Formula & Space group & Case & Method & Remark & Result \\
\hline
MnCoSn2 & Fm-3m, #225 & point defect Pb_Sn, dopant: Pb, 25% & LDA (VWN) & not the ground state & density of states within about 0.4 eV of the Fermi level 1.068 states/eV per atom; spin polarisation near the Fermi level -48.98 %; net spin moment of the cell 6.69 μB; largest spin moment on one atom 2.911 μB \\
KLuS2 (potassium lutetium sulfide) & R-3m, #166 & neutral point defect S_i, 28-atom supercell, referenced to the pure elements & DFT-r2SCAN & doubtful: it includes the strain energy of another functional's geometry & defect formation energy 1.58 eV \\
ordered BaTe0.75S0.25 & Pm-3m, #221 & - & DFT-PBEsol & - & volume 39.6 Å³/atom \\
BeCd3S2Se2 & P3m1, #156 & neutral point defect V_S (next to 4 Cd), simulation box of 32 atoms & DFT-r2SCAN & - & mean outward shift of the defect site's first shell of neighbours -0.360 Å; largest shift of a host atom 0.616 Å \\